Calculated properties

With ωB97M(2) with measured sublimation enthalpies, we obtain for the reaction MoCp2Cl2(g) + 1/2 Si2H6(g) → Mo(s) + 2 CpH(g) + SiCl2(g) + 1/2 H2(g) (remark: the same calculation in ωB97M-V missed its lab check) a reaction enthalpy at 298 K of 1.07 eV.
With CCSD(T) with measured sublimation enthalpies, we obtain for the reaction Rh(MeCp)(chd)(g) + 63/2 H2O2(g) → Rh(s) + 12 CO2(g) + 39 H2O(g) (chd: 1,3-cyclohexadiene) a reaction enthalpy at 298 K of -104.77 eV.
Calculations on the reaction Ni(acac)2(g) + CH3CH(CH3)OH(g) → Ni(s) + 2 Hacac(g) + CH3C(CH3)O(g) (Hacac: acetylacetone (enol), acac: acetylacetonate) with CCSD(T) with measured sublimation enthalpies yield a reaction enthalpy at 298 K of 0.49 eV.